Task: estimate the HSE06 ΔSCF on r2SCAN+rVV10 geometries result for a Mo atom (in ClMoO2; bonded to 2 O and Cl, and to 2 O of the surface) of the adsorbed product of the step O-H* + MoO2Cl2 → O-MoO2Cl* + HCl on (0001) face of wurtzite-structure ZnO after hydroxylation, carrying 5.6 OH bridges per nm² (θ = 0.92 nm⁻²) (remark: its lab check passed, but had no case like this; the slab has an unscreened polarization field; the slab's own field lowers the top's lines by roughly 0.2 eV against the substrate's; its calibration, in a metal, may not carry over; the product may have lower forms; less sure, as electrons probably drifted into a level that the hole pulls down; functionals disagree widely; less sure for a transition metal in a compound).
Answer: Mo 3d5/2 binding energy (referenced to the vacuum level of the adsorbate-free surface, calibrated to one measured line) 236.11 eV

Q: What does RPBE//rev-vdW-DF2 give for the splitting of surface-bound C$_{2}$H$_{2}$ into 2 surface-bound CH fragments on rhodium(111) with a pre-existing oxygen coverage of 11.9 atoms per nm² (simulation cell of 1.01 nm² in the surface plane) (remark: the layer rearranges into a higher form than its reference, and a lower one may exist; the clean surface's value is doubtful)?
A: The ΔE$_{TS}$ relative to the clean surface (gas-phase reference for both) is 2.29 eV.

Task: estimate the rev-vdW-DF2 result for the band of the scissor of NH2 bonded to two Ru (one mode per cell) at the reacting site after the step NH3 → NH2* + H* (NH3 dissociates at a bond to H) on clean Ru(0001) surface (lateral cell size 1.0 nm²) (remark: such values missed their lab check in r2SCAN+rVV10; the product may have lower forms).
Answer: harmonic frequency 1501 cm⁻¹

Q: What does optB88-vdW on rev-vdW-DF2 geometries give for an ordered monolayer of the alkyne C6H10 (R-C≡CH → RCC* + ½ H2, R = butyl) on bare Cu(100) surface (remark: this kind of calculation missed its lab check)?
A: The packing density with the lowest energy per molecule among 3.94, 4.51 and 5.26 is 3.94 molecules/nm².

Q: What does PBEsol on r2SCAN geometries give for the recoil ejection of F from the surface of monoclinic HfO$_{2}$($\bar{1}$11) after fluorination to a coverage of 18.3 F/nm² (primary knock-on atom F, 0.78 Å deeper than the outermost atom, 2 F–Hf bonds to the slab, directed along the normal toward vacuum, 1.31 nm² cell, 0 K) (remark: not checked against measurements)?
A: The neutral F removal energy at frozen geometry is 7.49 eV.

Q: What does ωB97M-V/C-PCM//B3LYP-D4 with no outer waters give for the binding of the C$_{3}$H$_{6}$NO$_{2}$⁻ anion to [Cu(H$_{2}$O)$_{6}$]²⁺ yielding [Cu(C$_{3}$H$_{6}$NO$_{2}$)(H$_{2}$O)$_{4}$]⁺ + 2 H$_{2}$O in water (ligand, in any protonation state: L-alaninate) (remark: the same calculation in ωB97M-V/SMD missed its lab check)?
A: The base-10 logarithm of the binding constant K at 25 °C is 23.7.

Task: estimate the HISS result for a Ge DB backed by three Ge atoms near the Ge(001)/HfO$_{2}$ interface (0.7 Å into the Ge from interface 2, the lower (001) face of Ge against HfO2, total charge 0, reaction: Ge• + H2 → Ge-H + H) (remark: one path at one site in one model; the released atom ends up bonded, not free; an end point may not be fully relaxed; may include a change elsewhere in the stack; not checked against measurements).
Answer: energy change from the isolated neutral dangling bond and gaseous H$_{2}$ to the final state 0.56 eV and reaction energy for infinitely separated reactants and products 1.32 eV

Task: estimate the CCSD(T)//ωB97X-D3(BJ) result for gaseous ReI4 (name: rhenium tetraiodide) (remark: not checked against measurements; probably a little low, as the bonds to iodine come out too short).
Answer: vertical electron affinity 2.79 eV and vertical detachment energy of the anion 3.94 eV

Task: estimate the scalar-relativistic r2SCAN result for the Li–V pair (neutral atoms, isolated) (for the lowest-energy unrestricted determinant found).
Answer: ⟨S²⟩ at 0.7 Å 0.00, ⟨S²⟩ at 0.8 Å 0.00, ⟨S²⟩ at 0.9 Å 0.00, ⟨S²⟩ at 1 Å 0.00, ⟨S²⟩ at 1.1 Å 2.05 and ⟨S²⟩ at 1.2 Å 6.09

Task: estimate the CCSD(T)//ωB97X-D3(BJ) result for the gas-phase dissociative ionization e⁻ + SiMe(NMe2)2 → SiMe(NMe2) + NMe2⁺ + 2 e⁻ (remark: not checked against measurements; a ground state's spin is unsure; the ion is taken intact, though it has a lower isomer).
Answer: thermodynamic energy threshold E$_{thr}$ at 0 K 11.17 eV

Q: What does r2SCAN+rVV10 on rescaled rev-vdW-DF2 geometries give for interstitial carbon just below the silicon-terminated (111) surface of CoSi$_{2}$ (2.0 C/nm², most stable site at depth ≤ 2.58 Å) (remark: the same calculation in rev-vdW-DF2 missed its lab check on pure metals; the thin clean slab is slightly more stable with its upper planes slid)?
A: The absorption energy (C referenced to gas-phase CH$_{4}$ − 2 H$_{2}$, negative = exothermic) is 3.20 eV and the energy relative to adsorbed C is -0.27 eV.

Q: What does r²SCAN give for an O atom (bonded to 1 Ga and 2 Zn; 3.80 Å from the defect) at an O vacancy (charge 0; the missing O was bonded to 2 In and 1 Ga; nearest metals In at 1.6 Å, Ga at 1.9 Å, In at 2.0 Å, Ga at 3.2 Å and Ga at 3.2 Å) in amorphous In-Ga-Zn oxide (In:Ga:Zn = 1:3:2) (remark: such values missed their lab check; a learned potential made the glass)?
A: The C_Q(¹⁷O) is 4.29 MHz and the asymmetry parameter of the nuclear quadrupole interaction is 0.21.

Q: What does rev-vdW-DF2//r2SCAN+rVV10 give for the reaction F* + SiMe3* → SiMe3F (ligand's removal by a reducing agent's fragment; following SiMe3F → SiMe3* + F*; the grafted Si is bonded to three Mo of the surface) on Mo(110) clean surface (1.12 nm² slab cell) (remark: not checked against measurements)?
A: The reaction energy to the separated products is 1.13 eV, the reaction energy to the adsorbed products, before desorption is 0.60 eV and the ΔE$_{des}$ of the gaseous product is 0.53 eV.

Task: estimate the r2SCAN + harmonic transition-state theory result for oxygen hopping between interstitial positions in scandium trialuminide [Pm$\bar{3}$m, cubic] (P_H$_{2}$O = P_H$_{2}$ = 1 bar, hypothetical dilute solution with compound formation suppressed) (remark: not checked against measurements; beyond the dilute limit, so only a formal value).
Answer: log₁₀[Φ/(atoms m⁻¹ s⁻¹)] at 100 °C 23.3, log₁₀[Φ/(atoms m⁻¹ s⁻¹)] at 400 °C 22.1 and log₁₀[Φ/(atoms m⁻¹ s⁻¹)] at 800 °C 21.7

Q: What does ωB97M-V//ωB97X-D3(BJ) give for AsH$_{3}$ elimination from gaseous NiCl$_{2}$(AsH$_{3}$)⁺ yielding NiCl$_{2}$⁺ (remark: not checked against measurements; a ground state's spin is unsure; spin-contaminated)?
A: The fragmentation energy at 0 K is 2.69 eV.

Task: estimate the RPBE//r2SCAN+rVV10 result for the reaction SiH3* + H* → SiH2* + H2(g) (elimination from an adsorbed fragment; the group's H leaves with the other site's H) at two bonded surface atoms (Ge-SiH3 and Ge-H) on otherwise H-covered Si(110) (1.25 nm² cell) (remark: not checked against measurements; may be too high, as the path was followed without spin).
Answer: activation energy 2.08 eV

Q: What does transition-state theory on optB88-vdW//r2SCAN+rVV10 (no better than guessing on published processes) give for the initial uptake of tetrakis(tert-butoxo)hafnium after the inhibitor acetylacetone (enol) (100 Pa; a layer with a one-molecule gap in each cell wherever it stays) on clean Cu(111) vs. amorphous HfO$_{2}$ with 6.7 OH/nm² (precursor partial pressure 10 Pa) (remark: r2SCAN+rVV10 missed its lab check on sticking probabilities; first steps on ideal surfaces, not a film's selectivity; one patch of a glass that a learned potential made; the limits are for a further step that takes 1 s or no time; this approach missed its lab check on selectivity; uptake on Cu(111) may be too high; uptake on HfO2 is rough)?
A: The lower limit of log_10[R$_{uptake}$(Cu(111))/R$_{uptake}$(HfO$_{2}$)] at 250 °C is 13.6, the lower limit of log_10[R$_{uptake}$(Cu(111))/R$_{uptake}$(HfO$_{2}$)] at 350 °C is 10.2, the upper bound for the uptake rate on Cu(111) relative to that on HfO$_{2}$, as log10, at 250 °C is 16.6 and the upper bound for the uptake rate on Cu(111) relative to that on HfO$_{2}$, as log10, at 350 °C is 14.6.

Q: What does r2SCAN + T-matrix give for hafnium replacing gallium (Hf$_{\mathrm{Ga}}$) in monoclinic gallia (charge state +1, on the octahedral gallium site) (remark: not checked against measurements; the defect's scattering is probably a little low; a weak resonance can come from the cell's size)?
A: The resonance frequency for phonon scattering is 2.3 THz.

Task: estimate the GGA-PBEsol result for Sn on W's site at the 1/2⟨111⟩ screw dislocation in W [Im-3m] (Burgers vector 1/2⟨111⟩, line along ⟨111⟩, one defect per 8.2 Å of line) (remark: the same calculation in r2SCAN missed its lab check).
Answer: defect–dislocation interaction energy, with attraction counted as positive 0.80 eV

Q: What does r²SCAN give for the bcc V(110) / bcc Mo(110) junction (stacking listed from the bottom, up to 2.8% strain, close-packed rows aligned) (remark: an idealized interface)?
A: The net Bader charge per unit area of the lower V is 3.9 e/nm² and the net charge per unit area of the top Mo from Bader analysis is -3.9 e/nm².

Q: What does optB88-vdW//PBE0-D3(BJ) give for the gas-phase reaction NCCHO → NCCO + H (remark: not checked against measurements)?
A: The enthalpy change for the reaction at 298 K is 359.8 kJ/mol.

Task: estimate the r2SCAN+rVV10 result for the reaction Si-N + NH3 → Si-NH2 + H-N of one molecule with one Si-N bond in silicon-rich hydrogenated amorphous silicon nitride (SiN:H) with 13% H (modelled as Si52N56H16) (at one 1.78 Å bond picked as typical, with the attacked Si bonded to 3 N and 1 Si, and the leaving N to 3 Si at angles of 116° and 122° to the bond, at the transition state) (remark: the glass is a bond-switching model; the attacked bond doesn't fully break).
Answer: imag. freq. (rest of host fixed) 1185 cm⁻¹, distance of the departing nitrogen atom from the attacked silicon atom 2.01 Å, internuclear distance r between the attacked silicon and the nitrogen of the attacking molecule 1.93 Å, separation between the incoming molecule's N and the transferred H 1.32 Å and distance between the leaving N and the transferred H 1.24 Å

Q: What does harmonic transition-state theory on optB88-vdW//rev-vdW-DF2 give for the reaction SiCl2I2* → SiCl2I* + I* on Si-terminated tetragonal WSi2(112) (remark: the same calculation in rev-vdW-DF2 missed its lab check on barriers; an adsorbate has partly split)?
A: The log10 of the forward rate constant in s⁻¹ at 200 °C is 11.0, the log10 of the forward rate constant in s⁻¹ at 300 °C is 11.1 and the log10 of the forward rate constant in s⁻¹ at 400 °C is 11.2.

Q: What does CCSD(T)//ωB97X-D3(BJ) give for the gas-phase oxidative addition CoCp(CO) + N2H4 → Co(NH2)2Cp(CO) (remark: the same calculation in ωB97M-V missed its lab check on transition metals' reaction enthalpies; a large T1 diagnostic)?
A: The molar reaction enthalpy Δ$_{r}$H at T = 298 K is -99.8 kJ/mol.

Task: estimate the HSE06 on r2SCAN geometries result for a Ga atom (neighbours O at 1.82, 1.83 and 1.83 Å; H at 1.66 Å; nearest metal Ga at 2.84 Å; 1.66 Å from the defect) at an O vacancy holding one H (charge 0; as H on metal; the missing O was bonded to 1 Ga and 2 Zn; nearest metals Zn at 1.9 Å, Ga at 1.9 Å, Zn at 2.2 Å, Ga at 2.8 Å and Zn at 2.9 Å) in a-InGaZnO$_{4}$ (remark: a learned potential made the glass; the structure isn't a minimum in HSE06; this form is never the stable one in HSE06).
Answer: s-projected atomic spin population (PAW sphere) 0.011 electrons, p-orbital spin population in the atom's PAW sphere 0.019 electrons and d-orbital spin population in the atom's PAW sphere 0.003 electrons

Q: What does r2SCAN+rVV10 give for wurtzite AlN with Be on 4.17% of the cation sites and O on 4.17% of the anion sites (stress-free, one quasi-random Al46Be2N46O2 cell)?
A: The mean Al charge state from Bader partitioning, positive for electron loss is 2.50 e, the mean Be charge state from Bader partitioning, positive for electron loss is 1.73 e, the mean N charge state from Bader partitioning, positive for electron loss is -2.50 e and the mean O charge state from Bader partitioning, positive for electron loss is -1.77 e.

Q: What does r2SCAN + SOC + a Boltzmann size-effect model give for LuNi$_{2}$Ge$_{2}$ [I4/mmm, tetragonal] (monocrystalline, zero surface specularity, mean over crystallographic orientations) (remark: not checked against measurements; its bulk resistivity comes from a calculation that missed its lab check)?
A: The resistivity of a 5 nm wide square wire at 295 K is 49.3 micro-ohm cm, the resistivity of a 10 nm wide square wire at 295 K is 37.4 micro-ohm cm, the resistivity of a 20 nm wide square wire at 295 K is 31.4 micro-ohm cm and the resistivity of a 50 nm wide square wire at 295 K is 27.9 micro-ohm cm.

Q: What does ωB97M-V/SMD//B3LYP-D4 with no outer waters give for aqueous-phase [Fe(C$_{2}$H$_{3}$N$_{3}$)(H$_{2}$O)$_{5}$]3+ (octahedral, sextet, ligand bound by 1 ring N, protonated at ring N; ligand, in any protonation state: 1,2,3-triazole)?
A: The E(HOMO) is -10.754 eV, the LUMO energy (may be a diffuse state) is -2.734 eV, the continuum solvation energy is -1770.3 kJ/mol and the electric dipole moment with respect to the center of mass is 7.65 D.

Task: estimate the DLPNO-CCSD(T)/CBS//B3LYP-D4 plus ωB97M-V/SMD solvation result for the reaction HF + SnH$_{3}$(SiH$_{3}$) → SiH$_{3}$F + SnH$_{4}$ in aqueous solution (undissociated solutes at 1 mol L⁻¹ in pure water, no explicit solvent molecules) (remark: checked against only a few measurements; the continuum hydrates HF too weakly).
Answer: ΔG$_{rxn}$ at 25 °C -86.5 kJ/mol

Q: What does harmonic transition-state theory on RPBE//rev-vdW-DF2 give for the reaction cyclo[CH2CHCHCHCHCH]* → C6H6* + H* on Mo/N-terminated β-Mo2N(001)?
A: The log10 of the forward rate constant in s⁻¹ at 200 °C is 11.0, the log10 of the forward rate constant in s⁻¹ at 300 °C is 11.3, the log10 of the forward rate constant in s⁻¹ at 400 °C is 11.6 and the log10 of the reverse rate constant in s⁻¹ at 300 °C, per site at unit coverages is 4.3.

Task: estimate the HSE06 on r2SCAN geometries result for the 90° Shockley partial dislocation in carbon [Fd$\bar{3}$m, cubic] (Burgers vector 1/6⟨112⟩, line along ⟨110⟩, glide plane (111), core structure: glide set, with the double-period reconstruction, dipole array with cores 12 Å apart) (remark: this method missed its lab check).
Answer: energy of the highest occupied state above the bulk valence band maximum, for a bulk band gap of 5.29 eV 0.01 eV and energy of the lowest empty state with respect to the top of the bulk valence band, at a bulk energy gap of 5.29 eV 4.81 eV

Q: What does r2SCAN+rVV10 give for the etch step HCl(g) → Cl (on 1 Ir) + H (on 1 Ir) (HCl breaking its H-Cl bond) on clean Ir(111) surface (lateral cell area of 1.02 nm²)?
A: The zero-point energy correction to the activation barrier, relative to the adsorbed state is -0.06 eV, the ZPE correction to E$_{TS}$ (referenced to separated reactants) is -0.03 eV, the ZPE correction to E$_{ads}$ before reaction is 0.03 eV and the zero-point contribution to the reaction energy, referenced to the separated reactants and taken to the product is 0.03 eV.